the reaction CHC(O)CC(CH)O* → CHC(O)CCO* + CH* on Ir(100); optB88-vdW//rev-vdW-DF2 (remark: not checked against measurements); reaction energy for separately adsorbed reactants and products -0.07 eV